First-principles data

Within scalar-relativistic r2SCAN, the Sr–Zr pair (neutral atoms, isolated) (lowest unrestricted SCF solution located) (remark: spin-contaminated, so the true ground state's may differ) is found to have a number of spin-up minus spin-down electrons with the atoms 2.4 Å apart of 4 and a number of spin-up minus spin-down electrons with the atoms 2.6 Å apart of 4.